Hf–Cl group in place of an Hf–O• dangling bond near the interface of amorphous HfO2 on monolayer WS2, d_int = 2.0 Å (in a-HfO2, from interface #1) by HISS (remark: one site in one model; not checked against measurements) -> passivation reaction energy (negative if exothermic) exchanging atoms with Cl2 molecules and O2 molecules (Fermi level at mid-gap of monolayer WS2) -0.81 eV